Task: estimate the rev-vdW-DF2 result for monoclinic TaSnS₃Se (space group Pm, No. 6).
Answer: formation energy -0.74 eV per atom

Task: estimate the PET-OMat-S (machine-learned potential) result for trigonal Cu₂Ni (space group P3̄m1, No. 164).
Answer: formation energy 0.00 eV per atom